DFT-HSE06 gives a Ca₂AsH(100) slab (P4/nmm) (slab thickness = 6.5 Å) a distance between the top and bottom atomic planes of the slab of 5.349 Å and a separation of the closest pair of atoms of 2.201 Å. DFT-PBEsol predicts that a neutral Si vacancy in LaCo2SiP (I4mm) (25-atom cell, from the pure elements) has a defect formation energy of 2.96 eV. PET-OMat-S (machine-learned potential) gives La₂Pd₆Al (P3̄m1) a compression modulus of 102 GPa. DFT-HSE06 predicts that a MgNbCo₂(110) slab (P4/mmm) (slab thickness = 8.6 Å) has a magnetization M of 0.53 μ_B/atom. r2SCAN+rVV10 gives a Hf substitutional on Sb (next to 6 Te) in GeSb₄STe₆ (P3̄m1) (1 in every 12 substituted) (remark: doubtful) a substitution energy of -1.45 eV. DFT (LDA) predicts that Ir₂PbGe (Pmc2₁) has a formation energy of 0.08 eV/atom. PBEsol+D3 gives a K₂SCl₆(001) slab (C2/m) (slab thickness = 11.1 Å) a conduction band minimum below the vacuum level of 4.25 eV. DFT-r2SCAN gives NbNi₂Al₃ (P4/mmm) a unit cell dimension a of 2.870 Å and a unit cell dimension c of 9.694 Å.